- orthorhombic Co1 Fe1 Ni2 (Pmm2, orthorhombic), +2.4% biaxial strain parallel to (010): DFT (PBEsol) total magnetic moment per atom 1.4 μ_B/atom
- orthorhombic O2 Sn1 Zn1 (Imma, orthorhombic): DFT (LDA) CBM effective mass 0.23 m_0
- MgZnO2 (P4/mmm), +3% biaxial strain in the (001) plane, other dimensions held: DFT (PBE) ε(0) 29
- rhombohedral C1 Mg1 S1 Sn1 (R3m, rhombohedral): PET-MAD-S 1.6 (machine-learned potential) elastic stiffness constant C44 19.29 GPa, VRH Poisson's ratio 0.302, polycrystalline longitudinal elastic wave velocity v_l 4.836 km s⁻¹, transverse sound velocity v_t of the polycrystalline aggregate 2.575 km s⁻¹, elastic Debye temperature θ_D 312.8 K
- ordered Sb2S1.5Se1.5, free-standing 2D crystal: TPSS (remark: doubtful: it includes the strain energy of another functional's geometry) formation energy from the elements -0.3 eV per atom
- monoclinic Fe1 O4 (C2/c, monoclinic), cell parameters taken from RuO4: rev-vdW-DF2 CBM effective mass 2.23 m_0
- CoNiCu2 (P3m1): EAM (force field) compression modulus 142 GPa
- orthorhombic Co9 Nb1 Ta1 Ti1 (Amm2, orthorhombic), -4.5% [001] uniaxial strain: DFT (PBE) volume per atom 12 Å³ per atom
- monoclinic Ni1 Pd2 Pt1 Si4 (Pm, monoclinic): SevenNet-l3i5 (machine-learned potential) volume per atom 14 Å³ per atom
- cubic Mo1 Nb1 (Pm-3m, cubic): DFT (PBE) theoretical density 9.349 g/cm³, average nearest-neighbor distance ⟨d_NN⟩ 2.793 angstrom, cell length a 3.225 angstrom, ⟨d⟩ from the Mo site to its 12 NNs 2.937 angstrom
- orthorhombic ordered Hf0.75Zr0.25O2 (Pmm2, orthorhombic): PW91 (remark: doubtful: it includes the strain energy of another functional's geometry) energy difference ΔE with respect to the I-42m ordered configuration -0.107 meV atom⁻¹
- hexagonal Hf3 N8 Si3 (P-6, hexagonal): MACE-MPA-0 (machine-learned potential) (remark: without LO-TO splitting) highest Γ-point phonon frequency 788 1/cm